First-principles data

[MGGAC] tetragonal Ta2VFe (#123) (remark: doubtful): net magnetic moment = 0.0 μB/atom
[PET-OMAD-S (machine-learned potential)] hexagonal PtAg5 (#189): formation energy = 0.0 eV/atom
[DFT (r2SCAN)] tetragonal Ti4TaCo5 (#123), (101) facet, 11.4 Å thick: net magnetic moment = 0.5 μB/atom
[BEEF-vdW] tetragonal LaPtRhGe2 (#129), (100) facet, 8.5 Å thick (remark: doubtful: it includes the strain energy of another functional's geometry): surface energy = 1.2 J/m2
[DFT (PBEsol)] tetragonal BaMg2Au2 (#139), Au(i)×, supercell size: 25 atoms: density of states within about 0.4 eV of the Fermi level = 0.508 states/eV per atom
[HISS] trigonal CdCo2F6 (#162), (10-10) facet, 13.4 Å thick: electron affinity = 2.9 eV
[DFT (PBEsol)] monoclinic ordered SrAl0.75In0.25 (#6) (remark: doubtful: the cell and its end members may not have kept one structure): energy of mixing from SrAl and SrIn in the R-3m structure = 11.97 meV/atom
[DFT (r2SCAN)] SnSi2N4 (Pm), Cr substituting for Si (site 3 of 4), 1 in 8: substitution energy = 2.9 eV
[DFT (PBEsol)] CaAg2Sn (Pmmn): bulk modulus = 46 GPa
[DD-RSH-CAM+SOC] monoclinic Zn10S2TeSe7 (#5), middle dopant pair: theoretical widest gap near the Fermi level = 2.590 eV, theoretical gap between filled and empty levels = 2.590 eV
[DFT-LDA] CoNiCu (P4mm), (110) surface, 6.9 Å film: density of states within about 0.2 eV of the Fermi level = 1.330 states/eV per atom, spin polarisation near the Fermi level = -73.39 %, largest spin moment on one atom = 1.839 μB
[rev-vdW-DF2] Ca5Ag4Zn, (101) film, about 7 Å thick ({510} on the underlying cubic axes), with Cu for the outermost Ag: work function = 3.3 eV
[DFT (r2SCAN)] In6P2AsSb3 (Pmm2), neutral In vacancy (site 1 of 6), 24-atom cell: theoretical gap between filled and empty levels = 0.000 eV
[HSEsol] monoclinic MnSnSe4 (#12), V(Se)× (next to 2 Mn and 1 Sn), supercell size: 36 atoms: net spin moment of the cell = 19.92 μB, largest spin moment on one atom = 4.048 μB
[hybrid DFT (HSE06)] trigonal CoNi3Cu2 (#156) (remark: doubtful: the cells may be in different spin or electronic states, so their differences needn't come from the stated change): net magnetic moment = 0.8 μB/atom
[HISS] Sc2IrCo (Fm-3m): theoretical band gap = 0.0 eV